RPBE + harmonic transition-state theory on rescaled r2SCAN geometries and vibrations gives Br migration by the interstitial mechanism in Ni3Al (Pm-3m) (on the way Br takes a site of Ni and pushes that atom out, under 1 bar each of HBr and H2, as if the solution stayed dilute and no compound formed) (remark: not checked against measurements; run without spin, though r2SCAN would give the crystal moments; the small cell strains the interstitial, raising its energy; the small cell strains the saddle, raising its energy) a log10 permeability in atoms/(m·s) at 100 °C of -73.2, a log10 permeability in atoms/(m·s) at 400 °C of -33.1 and a log10 permeability in atoms/(m·s) at 800 °C of -14.4.